Simulation summary

α-cristobalite SiO2(101) with 4.9 single silanols per nm², band of the O-H stretch of OH bonded to Hf and Si (one mode per cell) at the reacting site before the step Hf-O-H* + ZrCl4 → Hf-O-ZrCl3* + HCl (earlier: HfCl4 binds at O-H and loses Cl as HCl, then H2O replaces the grafted group's Cl with OH, releasing HCl (three times)), 1.6 nm² cell
functional: r2SCAN+rVV10
remark: not checked against measurements
infrared intensity (per cell, field normal to the surface): 14 km/mol

2×1-reconstructed (100) face of silicon with each row consisting of identically oriented NH2–Si–Si–H dimers, band of the bend of SiH bonded to three Si (2 modes per cell) at the reacting site after the step N-H* + SiMe3(NMe2) → N-SiMe3* + HNMe2, 1.2 nm² cell
functional: PBEsol
remark: not checked against measurements; the product may have lower forms; rough, from few k-points
infrared intensity (per cell, summed over both in-plane directions): 540 km/mol

β-Si3N4(0001) with 6.0 NH2 and 6.0 NH per nm², band of the antisymmetric N-H stretch of NH2 bonded to Si (one mode per cell) at the reacting site after the step Mo(CO)6 → Mo(CO)5* + CO, 1.5 nm² cell
functional: r2SCAN+rVV10
remark: not checked against measurements; the product may have lower forms
infrared intensity (per cell, field normal to the surface): 0.5 km/mol